Q: What does r2SCAN+rVV10 give for GaScI (P-3m1)?
A: The DOS(E_F) (with SOC) is 0.23 per eV per atom.

Q: What does r2SCAN give for Ga8In2Cu (P4/mmm)?
A: The Re(ε) at 633 nm is -39 and the ε″(633 nm) is 23.

Q: What does r2SCAN+rVV10 give for H2Te (P21/m)?
A: The absorptive part of the interband relative permittivity at 0.5 eV is 19, the absorptive part of the interband relative permittivity at 0.75 eV is 13, the absorptive part of the interband relative permittivity at 1 eV is 3.8, the absorptive part of the interband relative permittivity at 1.25 eV is 1.8, the absorptive part of the interband relative permittivity at 1.5 eV is 1.0 and the absorptive part of the interband relative permittivity at 2 eV is 0.50.

Task: estimate the HSE06 result for Co2BaCs2O6 (C2/m).
Answer: calculated E_g^dir 2.47 eV

Task: estimate the r2SCAN+rVV10 result for BaLuAgTeS2 (P21/m).
Answer: main component V_zz of the EFG tensor at Lu 7.54 ×10²¹ V/m², η_Q(Lu) 0.42, Lu quadrupolar coupling magnitude 636 MHz, highest NQR transition frequency for Lu 134 MHz, main component V_zz of the EFG tensor at Te 26.1 ×10²¹ V/m² and η_Q(Te) 0.03

Q: What does r2SCAN give for AgSeO4 (C2/c)?
A: The C46 is 2.2 GPa.

Task: estimate the r2SCAN result for Al3Ru4Cr (I4/mmm).
Answer: avg. Bader vol. (Cr) 9.4 Å^3, avg. Bader vol. (Ru) 20.2 Å^3 and avg. Bader vol. (Al) 4.9 Å^3

Q: What does r2SCAN give for PdNb3Ti4 (Pmmm)?
A: The cell volume per atom is 16.9 Å3/atom.